Simulation summary

Compound & Symmetry & Case & Theory & Remark & Result \\
\hline
amorphous In-Ga-Zn oxide (In:Ga:Zn = 5:1:6) & - & O atom (bonded to 2 In and 1 Ga; 3.44 Å from the defect) at interstitial H (charge -1; as a hydroxyl; nearest metals Zn at 2.5 Å, Zn at 2.6 Å, Ga at 2.7 Å, In at 2.7 Å and In at 2.8 Å) & r²SCAN & not checked against measurements; a learned potential made the glass; it may ionize in a larger cell; metals trap two of the electrons, and in HSE06 such forms are almost never as stable as charge +1; includes a lasting rearrangement of the glass; without the cell's charged background, about 0.2 eV higher per unit of positive charge; with the core hole its sign may differ & initial-state O 1s binding-energy shift (relative to its element's mean in the defect-free film) -0.10 eV; initial-state O 1s binding-energy shift (relative to the same atom without the defect) -0.36 eV \\
gas-phase protolysis SiH(N(CH3)2)3 + HCl → SiCl(N(CH3)2)3 + H2 & - & - & transition-state theory with Eckart tunneling on ωB97M-V//ωB97X-D3(BJ) & this method missed its lab check on rates & log10 of the reaction probability per collision (100 °C, high-pressure limit) -19.7; log10 of the reaction probability per collision (200 °C, high-pressure limit) -16.4; log10 of the reaction probability per collision (300 °C, high-pressure limit) -14.2; log10 of the reaction probability per collision (400 °C, high-pressure limit) -12.6 \\
glassy Y$_2$O$_3$ & - & one He atom, most favorable site in one cell, center to nearest glass atom 2.25 Å before insertion, shortest contact after insertion 2.32 Å for He–Y & PBE0-D3(BJ) on r²SCAN+rVV10 geometries & not checked against measurements; a learned potential made the glass & solution energy (from the free gas, negative if bound) 0.41 eV \\
one Si atom on free-standing h-BN monolayer with a V$_4$ pore (one N plus three neighbours removed) whose 6 rim atoms each bond one H & - & - & HSE06-D3(BJ) on r²SCAN+rVV10 geometries & barely checked against measurements & binding energy (at its deepest site, against the free atom, positive if bound) 0.94 eV; energy relative to an adatom on the pristine sheet (at its deepest site) -0.16 eV \\
4H-SiC & P63mc & Be on Si's site next to S on C's site, 4H polytype, charge +1, spin 1/2, on the hexagonal site of Si and the quasi-cubic site of C, about C1 symmetry, nucleus: S with 1 Be at 2.09 Å and 3 Si at 2.17 to 2.19 Å, part of the defect, 3.08 Å from the atom with the most spin & DD-PBE0 on HSE06 geometries & - & quadrupole coupling eQVzz/h of ³³S 9.61 MHz; net spin on the atom (in its Voronoi cell) 0.024 electrons \\
a-InGaZnO (In:Ga:Zn = 2:3:1) & - & O atom (neighbours Ga at 1.81 Å (which has 4 O), Ga at 1.87 Å (4 O), Zn at 1.92 Å (4 O); 2.65 Å from the defect) at an O vacancy (charge 0; the missing O was bonded to 1 In, 2 Ga and 1 Zn; nearest metals In at 1.6 Å, Ga at 1.7 Å, Ga at 2.3 Å, Zn at 2.8 Å and Ga at 3.4 Å) & r²SCAN with a full core hole & such values missed their lab check; a learned potential made the glass & shift of the onset of the O K-edge absorption (relative to the same atom without the defect) -0.44 eV; shift of the centroid of the O K-edge absorption (relative to the same atom without the defect) 0.09 eV \\
Zn$_{0.67}$Mg$_{0.33}$O in the layered hexagonal phase constrained to stay flat, with Se replacing 2.08% of the anions & - & stress-free, Zn$_{32}$Mg$_{16}$O$_{47}$Se SQS supercell, one configuration & GGA-PBEsol & not checked against measurements & energy relative to the wurtzite phase 75.2 meV per formula unit \\
indium gallium oxide (amorphous, 1 In per 2 Ga) & - & In atom (with a share of the trapped electrons; neighbours O at 2.13, 2.24, 2.25 and 2.31 Å; nearest metal Ga at 2.78 Å; 2.2 Å from the defect) at an O vacancy (charge 0; the missing O was bonded to 3 Ga; nearest metals Ga at 1.5 Å, In at 2.2 Å, Ga at 2.8 Å, Ga at 2.9 Å and Ga at 3.4 Å) & r²SCAN & such values missed their lab check, which had only other elements; a learned potential made the glass & quadrupole coupling C_Q of ¹¹⁵In -196 MHz; field-gradient asymmetry η 0.70 \\
rs-GaN with 8.33 cation% Li and 8.33 cation% P & - & stress-free, Ga$_{40}$Li$_4$P$_4$N$_{48}$ SQS supercell, one configuration & GGA-PBEsol & the same calculation in HSE06 missed its lab check & computed band gap (counting any defect levels) 1.45 eV \\
glassy ZnSnO$_3$ & - & one H2O molecule & r²SCAN+rVV10 & not checked against measurements; a learned potential made the glass; for the intact gas, which may also react with the glass; may be too low, as a cell with no path isn't counted & barrier to permeation (highest point of the easiest path through the glass, relative to the free gas, median from one cell) 2.55 eV; barrier to permeation with zero-point energy (highest point of the easiest path through the glass, relative to the free gas, median from one cell) 2.63 eV \\
bare rutile SnO$_2$(110) & - & ordered monolayer of the carboxylic acid C13H23F3O2 (R-COOH → RCOO* + H*, R = 12,12,12-trifluorododecyl, H* on a surface anion), packing density 4.66 molecules/nm², 2 per supercell & optB88-vdW on rev-vdW-DF2 geometries & this kind of calculation missed its lab check; sensitive to the slab's thickness; such changes were mostly too negative; not every molecule is bonded to the surface; protons moved, so the layer isn't quite the equation's product & change in work function on coating (the step in the vacuum level, with no band bending) -0.34 eV \\
molybdenum interstitial in amorphous Y$_2$Si$_2$O$_7$ & - & charge state q = +5, electron chemical potential at midgap, average over the cells' most stable sites & PBEsol on r²SCAN geometries & not checked against measurements; a learned potential made the glass & solution energy (against bulk Mo) 4.99 eV; solution energy (against a free Mo atom) -2.13 eV \\
gaseous Pt(CO)2(PF3) & - & name: dicarbonyl(trifluorophosphine)platinum & binary-encounter-Bethe (BEB) theory on G0W0 levels//ωB97X-D3(BJ) & not checked against measurements & total electron-impact ionization cross section at 10 eV 0.146 Å²; total electron-impact ionization cross section at 12 eV 0.998 Å²; total electron-impact ionization cross section at 15 eV 2.37 Å²; total electron-impact ionization cross section at 20 eV 5.32 Å²; total electron-impact ionization cross section at 30 eV 10.9 Å²; total electron-impact ionization cross section at 50 eV 16.1 Å² \\
Ge-H bond cleavage of cluster Ge(SiH$_3$)$_3$-H (SiGe model) by F⁻(aq) with NH$_4$⁺(aq) & - & adduct-free direct pathway, 1 M etchant as a preformed complex, 3 added explicit waters & ωB97M-V/SMD//B3LYP-D4 & this method missed its lab check; the change with temperature is unreliable; ωB97M-V's barriers for Ge and SiGe are far above those from measured etch rates & Gibbs energy barrier at 80 °C (largest rise from the reactants or any minimum reached first) 161.2 kJ/mol; log10 of the Eyring rate per bond in s⁻¹ (80 °C, 1 mol/L of preassociated etchant) -11.0 \\
antipolar orthorhombic (Pbca) HfO$_2$ doped with 12.5 cat.% La, charge-compensated by oxygen vacancies on 3.12% of the O sites & - & film constrained in plane to the (111) net of the polar phase, biaxially strained by 0%, own lowest-energy orientation, alloy modeled by one Hf$_{28}$La$_4$O$_{62}$ SQS & HSE06 on r²SCAN+rVV10 geometries & not checked against measurements & energy relative to the polar Pca21 film 1.6 meV per formula unit \\
glassy As$_2$Se$_3$ & - & reaction As-As + HCl → As-Cl + H-As of one molecule with one As-As bond, single As–As bond (2.55 Å) chosen for a low TS energy, attacked As with 2 Se and 1 As neighbours, leaving As with 1 Se and 2 As neighbours at angles of 85° and 101° to the bond & r²SCAN+rVV10 & this method missed its lab check on reaction energies; a learned potential made the glass & free energy of reaction (each gas at 1 bar, 25 °C) 0.50 eV; free energy of reaction (each gas at 1 bar, 400 °C) 1.04 eV; free energy of reaction (each gas at 1 bar, 900 °C) 1.74 eV \\
gaseous CoMe(CO)2 & - & name: dicarbonyl(methyl)cobalt & G0W0@ωB97X-D3(BJ)//ωB97X-D3(BJ) & not checked against measurements & binding energy of occupied level 19 (counted from the highest, with levels of like energy grouped) 20.7 eV; binding energy of occupied level 20 (counted from the highest, with levels of like energy grouped) 35.7 eV \\
heavily doped CdTe (F-43m) with 3.12% substitution of Te by Sb ([Sb] = 4.5×10²⁰ cm⁻³) & - & ordered doping with neutral centers, lattice parameters constrained to undoped r2SCAN+rVV10 values, excluding spin-orbit coupling & HSE06 on r²SCAN geometries & not checked against measurements & Fermi level below the valence band edge (undoped host with as many holes in jellium) 0.133 eV \\
indium gallium oxide (amorphous, 3 In per 1 Ga) & - & In atom (bonded to 6 O; 4.00 Å from the defect) at an O vacancy with one H 3.7 Å away (charge -1; as H on metal; the missing O was bonded to 2 In and 1 Ga; the metals nearest to the vacant site are In at 2.0 Å, In at 2.0 Å, In at 3.4 Å, In at 3.4 Å and In at 3.5 Å) & r²SCAN & such values missed their lab check, which had only other elements; a learned potential made the glass; metals trap two of the electrons, and in HSE06 such forms are almost never as stable as charge +1 & quadrupole coupling C_Q of ¹¹⁵In 200 MHz; field-gradient asymmetry η 0.57 \\
strontium and tungsten co-doped HfO$_2$, monoclinic P21/c polymorph, 3.12% and 3.12% of cation sites respectively & - & stress-free, Hf$_{30}$SrWO$_{64}$ SQS supercell, one configuration & r²SCAN+rVV10 & - & monoclinic angle 99.1 degrees; volume per cation site 34.41 Å³ \\
Si3N4 on the polar faces of Al0.25Ga0.75N & - & Ga atom (bonded to 4 N at 1.92 to 1.95 Å; 2.2 Å from the defect's centre; 6.0 Å into the Al0.25Ga0.75N from the interface at the metal face (0001) of Al0.25Ga0.75N) at interstitial H (charge +1; 3.9 Å into the Al0.25Ga0.75N from the interface at the metal face (0001) of Al0.25Ga0.75N) in a stack & PBEsol ΔSCF on HSE06 geometries & atoms' shifts narrowly missed their lab check; one small model of the interface & core-level Ga 2p binding-energy shift (relative to the mean line inside the Al0.25Ga0.75N without the defect) 0.41 eV; initial-state part of the Ga 2p shift (relative to the mean line inside the Al0.25Ga0.75N without the defect) 0.39 eV; final-state (screening) part of the Ga 2p shift (relative to the mean line inside the Al0.25Ga0.75N without the defect) 0.02 eV \\
amorphous Ga-Zn oxide (Ga:Zn = 1:1) & - & O atom (bonded to 2 Ga and 1 Zn at 1.84 to 2.04 Å), defect-free, quenched sample 3 & r²SCAN & such values missed their lab check; a learned potential made the glass & quadrupole coupling C_Q of ¹⁷O 5.49 MHz; field-gradient asymmetry η 0.68 \\
SiH$_2$(GeH$_3$)–OH + H2O (aqueous Si–O cleavage, SiGe cluster model) & - & alternative direct route with no adduct rather than the lowest route found, in neat water with 3 additional explicit waters & r²SCAN-D4/SMD//B3LYP-D4 & this method missed its lab check & Gibbs energy barrier at 25 °C (largest rise from the reactants or any minimum reached first) 74.5 kJ/mol \\
transition state of the gas-phase protolysis RuCp2 + CH3C(O)OH → Ru(CH3C(O)O)Cp + CpH & - & on the S = 0 spin surface & ωB97X-D3(BJ) & - & H-C distance (forming bond) 1.15 Å; H-C Mayer bond order (forming bond) 0.79 \\
amorphous In-Ga-Zn oxide (In:Ga:Zn = 1:3:6) & - & O atom (bonded to 1 In, 2 Ga and 1 Zn at 1.92 to 2.21 Å), defect-free, quenched sample 5 & r²SCAN & such values missed their lab check; a learned potential made the glass & quadrupole coupling C_Q of ¹⁷O -2.19 MHz; field-gradient asymmetry η 0.78 \\
hydroxylated β-Ga2O3(010), with 5.8 terminal OH and 5.8 bridging OH per nm² & - & Ga atom (in C2H5Ga; bonded to C, and to 4 O of the surface) of the adsorbed product of the step O-H* + O-GaEt2* → (O)2GaEt* + C2H6 (earlier: GaEt3 binds at O-H and loses Et as C2H6), coverage 0.73 per nm² & PBEsol ΔSCF on r²SCAN+rVV10 geometries & its lab check passed, but had no case like this; the product may have lower forms & core-level Ga 2p3/2 binding-energy shift (relative to the substrate's own line) -0.37 eV \\
clean RuAl(110) surface & - & ordered monolayer of the amine C4H11N (R-NH2 → RNH2*, R = butyl), packing density 3.99 molecules/nm², 1 per supercell & rev-vdW-DF2 & this kind of calculation missed its lab check; r2SCAN+rVV10's magnetism here may be an artefact; such changes were mostly too negative & change in work function on coating -2.59 eV \\
monoclinic HfO2 & P21/c & In on Hf's site next to La on Hf's site, charge -1, spin 1/2, about C1 symmetry, nucleus: La with 7 O at 2.24 to 2.48 Å, part of the defect, 4.42 Å from the atom with the most spin & PBEsol on HSE06 geometries & this charge is never the stable one & net spin on the atom (in its Voronoi cell) 0.028 electrons \\
rupture of the Si–N linkage of Si(NH$_2$)$_3$-N(SiH$_3$)$_2$, a molecular model of silicon nitride, by HF together with H$_3$PO$_4$ in aqueous medium & - & extra explicit H2O: 3, etchant: 1 mol/L, preassociated, mechanism: associative & ωB97M-V/C-PCM//B3LYP-D4 & this method missed its lab check; probably overstates the barrier, as another protonated group would leave first; rough, as its top isn't a saddle; ωB97M-V's Si-N barriers are far below those from measured etch rates & Gibbs energy barrier at 25 °C (largest rise from the reactants or any minimum reached first) 124.1 kJ/mol; log10 of the Eyring rate per bond in s⁻¹ (25 °C, 1 mol/L of preassociated etchant) -9.0 \\
Ni$_3$Si & Pm-3m, #221 & K diffusing by the vacancy mechanism, Ni-substitutional, in a pair with V_Ni, rich limits at Δμ$_i$ = 0 or zero vacancy formation energy, whichever is reached first, without other compounds & RPBE on r²SCAN geometries & the same calculation in r2SCAN missed its lab check; diffusion in real samples may be far faster & activation energy of diffusion with equilibrium vacancies (Ni-rich) 1.87 eV; activation energy of diffusion with equilibrium vacancies (Si-rich) 1.30 eV \\
fluorine-terminated m-ZrO$_2$(-111) with a F surface density of 18.0 nm⁻² & - & reaction Zr* + 4 F* + 4 Zn(C2H5)2(g) → Zr vacancy + Zr(C2H5)4(g) + 4 ZnF(C2H5)(g) at a top Zr atom (originally bonded to 6 F; already out on the surface, 6.4 Å from its lattice site), 1.33 nm² cell of a rebuilt version of the surface & ωB97M-V//r²SCAN+rVV10 & r2SCAN+rVV10 missed its lab check on which materials etch; the surface has many rebuilt forms, and lower ones may exist; the surface is metastable, as it has a lower form & overall reaction energy per atom removed 7.68 eV \\
h-BN & P63/mmc & B on N's site, net spin 1 μB at charge -1 and 0 μB at charge -2 & HISS & such values missed their lab check & relaxation energy (charge -1, from the geometry of charge -2) 1.39 eV; relaxation energy (charge -2, from the geometry of charge -1) 0.90 eV \\